Calculated properties

## intermetallic Cu<sub>2</sub>Al (P-3m1)
r2SCAN meta-GGA results
electric field gradient (EFG) V<sub>zz</sub> at aluminum nuclei: 0.25 ×10²¹ V/m²
asymmetry parameter of the electric field gradient at Al: 0.02
magnitude of e²qQ/h at the Al site: 0.872 MHz
highest NQR transition frequency for Al: 0.262 MHz

## scandium nickel rhodium silicide (Sc<sub>2</sub>Ni<sub>3</sub>RhSi<sub>4</sub>) (P-4m2)
r2SCAN meta-GGA results
electric field gradient (EFG) V<sub>zz</sub> at scandium nuclei: 1.59 ×10²¹ V/m²
asymmetry parameter of the electric field gradient at Sc: 0.08
magnitude of e²qQ/h at the Sc site: 8.44 MHz
highest NQR transition frequency for Sc: 1.81 MHz
electric field gradient (EFG) V<sub>zz</sub> at rhodium nuclei: -1.83 ×10²¹ V/m²
asymmetry parameter of the electric field gradient at Rh: 0.00

## HfTi<sub>3</sub>C<sub>2</sub>S<sub>2</sub> (P3m1)
r2SCAN meta-GGA results
electric field gradient (EFG) V<sub>zz</sub> at hafnium nuclei: 2.67 ×10²¹ V/m²
asymmetry parameter of the electric field gradient at Hf: 0.00
magnitude of e²qQ/h at the Hf site: 217 MHz
highest NQR transition frequency for Hf: 46.6 MHz

## RbCuCoSe3 (P21/m)
r2SCAN meta-GGA results
electric field gradient (EFG) V<sub>zz</sub> at rubidium nuclei: -4.53 ×10²¹ V/m²
asymmetry parameter of the electric field gradient at Rb: 0.97
magnitude of e²qQ/h at the Rb site: 14.6 MHz
highest NQR transition frequency for Rb: 8.38 MHz
electric field gradient (EFG) V<sub>zz</sub> at copper nuclei: 3.53 ×10²¹ V/m²
asymmetry parameter of the electric field gradient at Cu: 0.78